| Crystal | Symmetry | Method | Remark | Result |
|---|---|---|---|---|
| K2PbO2 | P-1 | Kwant, on bands from HSE06 with spin-orbit coupling | or less | peak forward tunnelling current -6 log₁₀ of A/cm² |
| Na4Ba3P4 | Immm | Kwant, on bands from HSE06 with spin-orbit coupling | or less, for an indirect gap, without phonons | peak forward tunnelling current -6 log₁₀ of A/cm² |
| BeSnP2 | I-42d | Kwant, on bands from HSE06 with spin-orbit coupling | for an indirect gap, without phonons | peak forward tunnelling current -5.7 log₁₀ of A/cm²; tunnelling resistance at zero bias 3 log₁₀ of Ω cm²; tunnelling current at a reverse bias of 0.3 V 0.25 log₁₀ of A/cm² |